First-principles data

HfP2O6 (space group Pa-3)
functional: r²SCAN
ion-clamped dielectric constant: 2.97
frequency of the lowest-lying optic mode at the zone centre: 35 cm-1
max. Gamma-point phonon frequency (incl. LO/TO splitting): 1254 cm-1

ThSi<sub>3</sub>O<sub>8</sub> (space group No. 12)
functional: r²SCAN
E<sub>f</sub>: -3.2 eV/atom

In<sub>3</sub>SeS<sub>3</sub> (space group No. 160), wavelength: 555, thickness: 200
functional: PBEsol, for the best-conducting or the mean polarisation
interband onset energy (interband ε₂ = 1, best-conducting or average polarisation): 1.15 eV

Sc<sub>4</sub>N<sub>3</sub> (space group No. 221)
functional: r²SCAN
crystallographic density D<sub>x</sub>: 4.04 g/cm3
decomposition energy ΔE<sub>d</sub> (compound minus competing phases): 89 meV/atom
energy of cohesion: 6.15 eV/atom
Fermi-level density of states: 0.49 per eV per atom